First-principles data

When MoF6 on the chlorinated monoclinic HfO2(-111) slab, terminal Cl at 2.3 nm⁻² and bridging Cl at 6.9 nm⁻² (adsorbed without dissociation, 0.76/nm²) is calculated with ωB97M-V//r2SCAN+rVV10 (remark: not checked against measurements), the electronic adsorption energy ΔE_ads, exothermic negative is -0.33 eV.

When As(OEt)3 adsorbed on α-cristobalite SiO2(101) with 4.9 single silanols per nm² (adsorbed without dissociation, 0.61/nm²) is calculated with ωB97M-V//r2SCAN+rVV10 (remark: the same calculation in r2SCAN+rVV10 missed its lab check), the electronic adsorption energy ΔE_ads, exothermic negative is -1.18 eV.

We ran vdW-DF2 on CoCp(CO)2 adsorbed on bare Cu(111) (coverage 1.14 per nm², intact) (remark: the same calculation in r2SCAN+rVV10 missed its lab check) and found that its electronic adsorption energy ΔE_ads, exothermic negative is -0.51 eV.

When Mo(CO)6 adsorbed on bare bixbyite Y2O3(111) (coverage 0.52 per nm², intact) is calculated with HSE06-D3//r2SCAN+rVV10 (remark: not checked against measurements), the electronic adsorption energy ΔE_ads, exothermic negative is -2.18 eV.